DFT results

Task: estimate the ωB97M-V/SMD//B3LYP-D4 result for the first transition state in the aqueous cleavage of the Ta-O bond of TaO(OH)2-OTaO(OH)2 (a cluster model of Ta2O5) by HF (6 further explicit waters, etchant at 1 mol/L, a path on which the metal first binds the new group; at this point: Ta-F forms and 2 H transfers).
Answer: Ta-O WBO (bond to leaving group) 0.72, net atomic charge of the tantalum centre from intrinsic atomic orbitals 1.93 e, IAO partial charge of the leaving oxygen atom -0.81 e and Wiberg bond index of the forming Ta–F bond 0.09